* Ru-doped Σ5 (210)[001] symmetric tilt grain boundary in fcc Cu, sitting substitutionally on Cu positions, solute excess counted as 3.5 solute atoms per nm²: DFT-r2SCAN (remark: the functionals differ on the solute's moment) Ru impurity moment 1.04 Bohr magnetons